DFT results

We ran r2SCAN on a Ga atom (bonded to 4 O; 2.97 Å from the defect) at interstitial H (charge -1; as a hydroxyl; nearest metals In at 2.5 Å, In at 2.6 Å, In at 2.8 Å, Zn at 2.8 Å and Ga at 3.0 Å) in a-In–Ga–Zn–O with cation ratio In:Ga:Zn = 1:1:2 (remark: not checked against measurements; a learned potential made the glass; metals trap two of the electrons, and in HSE06 such forms are almost never as stable as charge +1; includes a lasting rearrangement of the glass; without the cell's charged background, about 0.2 eV higher per unit of positive charge; with the core hole its sign may differ) and found that its initial-state Ga 1s binding-energy shift (relative to its element's mean in the defect-free film) is -0.15 eV and its initial-state Ga 1s binding-energy shift (relative to the same atom without the defect) is -0.07 eV.